First-principles data

LDA run on IrNaSe2 (space group P-3m1, no. 164) finished: directionally averaged hole effective mass (harmonic mean) = 0.887 m_0
TASK run on Cs2PbZn2Te4 (space group C2/m) finished: directionally averaged hole effective mass (harmonic mean) = 0.905 m_0